Simulation summary

We ran rev-vdW-DF2 on Al-precovered Mo(110) (14.3 Al per nm²) with adsorbed MoO2Br2 (1.12 nm² cell) (remark: an adsorbed state may be short-lived; it may split as it lands) and found that its minimum adsorbate–surface Mo–Al distance is 2.51 Å, its minimum adsorbate–surface Br–Al distance is 2.58 Å, its minimum adsorbate–surface O–Al distance is 1.80 Å, its largest Mo-Br bond length inside the adsorbate is 2.67 Å and its largest Mo-O bond length inside the adsorbate is 2.09 Å.